O at the Cu(111)/bcc Ta(110) coincidence interface, preferred site, one solute per 0.78 nm², interface cell of 14:10 surface cells, relative rotation 10.2°, strain applied to Ta 3.1% and -2.7% / DFT-r2SCAN (remark: an idealized interface, with no sites tried inside the Ta) / shortest O-Ta distance from the solute 2.05 angstrom / Bader partial charge of the O impurity atom -1.39 e / V_Vor(O solute) 11.1 Å^3
O at the Mo/TaN coincidence phase boundary, (110) plane of Mo against the Ta-terminated (0001) plane of WC-type TaN, minimum-energy site, areal solute density 1/1.05 nm⁻², commensurate 15:14 surface cells, θ = 0.4°, ε(TaN) = 1.4%, -0.7% / DFT-r2SCAN (remark: an idealized interface, with no sites tried inside the TaN) / shortest O-Ta distance from the solute 2.02 angstrom / shortest O-Mo distance from the solute 2.14 angstrom / Bader partial charge of the O impurity atom -1.36 e / V_Vor(O solute) 10.3 Å^3
O in an interstitial site at the (10-12) twin boundary of WC-structured TaN, most stable site, solute coverage of 1 atom per 0.69 nm² / DFT-r2SCAN / shortest O-Ta distance from the solute 1.97 angstrom / shortest O-N distance from the solute 2.42 angstrom / Bader partial charge of the O impurity atom -1.32 e / V_Vor(O solute) 11.2 Å^3